Compound & Symmetry & System & Functional & Remark & Electron affinity (EA) [eV] & lab value \\
\hline
(11$\bar{2}$0)-oriented ordered PbS$_{0.5}$Se$_{0.5}$ surface & P3m1 & 7.6 Å film & r²SCAN & - & 3.0 & - \\
Sn$_3$ZrS$_8$ & C2/m & 2D sheet, 2 layers & LDA & - & 6.2 & - \\
lonsdaleite (carbon) & P6$_3$/mmc & (10$\bar{1}$1) slab, 16.4 Å film, hydrogen-capped & HSE06@PBE & - & 0.7 & - \\
(1 0 0)-oriented Si$_3$GeSn$_2$ surface & Imm2 & 6.2 Å film, hydrogen-capped & HSE06 & - & 3.3 & - \\
(0 1 0)-oriented Ga$_3$PAs$_2$ surface & Imm2 & 5.9 Å film & HSE06@PBE & - & 4.6 & - \\
(1 1 0)-oriented cadmium telluride surface & - & 6.9 Å film & HSE06@PBE & - & 3.4 & CdTe (cubic, F-43m): electron affinity = 4.28 eV \\
(0 0 1)-oriented yttria surface & P$\bar{4}$2$_1$c & 5.9 Å film & optB88-vdW & - & 1.4 & Y2O3 (Ia-3): electron affinity = 1.84 eV \\
HInO2 & Pmn21 & (100) surface, 9.8 Å film & revPBE+D3(BJ) & - & 4.4 & - \\
(1 1 0)-oriented ZnSnMg$_2$O$_4$ surface & I4mm & 6.5 Å film & PBE & - & 2.3 & - \\
(10$\bar{1}$0)-oriented magnesium sulphide surface & P6$_3$mc & 7.0 Å film & r²SCAN & - & 3.6 & - \\
WSSe & P$\bar{3}$m1 & 2D sheet, 2 layers & PBE & - & 3.4 & - \\
(0 1 0)-oriented InScYN$_3$ surface & Imm2 & 9.5 Å film & PBE & - & 2.6 & - \\
(0 1 0)-oriented AlGa$_2$P$_2$As surface & Cm & 5.9 Å film & PBE0@PBE & - & 4.5 & - \\
InSbTe3 & Cc & (010) surface, 12.2 Å film & PBE & - & 4.2 & - \\
ordered In$_{0.5}$Ga$_{0.5}$Te & P6$_3$mc & 2D sheet, 2 layers & PBE+D4 & doubtful & 4.1 & - \\
(11$\bar{2}$0)-oriented ordered Ge$_{0.25}$Si$_{0.75}$ surface & R3m & 11.6 Å film, hydrogen-capped & LDA & - & 3.8 & - \\
ordered SnS$_{0.5}$Se$_{0.5}$ & Amm2 & 2D sheet, 4 layers & rev-vdW-DF2 & doubtful & 3.6 & - \\
(10$\bar{1}$0)-oriented 2H-aluminium phosphide surface & - & 10.0 Å film & optB88-vdW & - & 4.1 & - \\
(0 1 0)-oriented lithium metaborate surface & P2$_1$/c & 8.7 Å film & AM05 & - & 0.7 & - \\
(0 1 0)-oriented ordered Sn$_{0.5}$Si$_{0.5}$O$_2$ surface & Cmmm & 6.4 Å film & HSE06@PBE & - & 5.5 & - \\
(1 0 0)-oriented α-cristobalite silicon dioxide surface & - & 10.1 Å film & revTPSS & - & 4.5 & SiO2 (phase not stated): electron affinity = 0.9 eV \\
(0 0 1)-oriented silicon surface & - & 10.9 Å film, hydrogen-capped & PBE & - & 3.8 & - \\
(1 0 0)-oriented lithium calcium silicate surface & I$\bar{4}$2m & 12.6 Å film & HSE06@PBE & doubtful: the cell may not be fully relaxed & 2.6 & - \\
(11$\bar{2}$0)-oriented SnPbSeTe surface & R3m & 8.8 Å film & LDA & - & 4.1 & - \\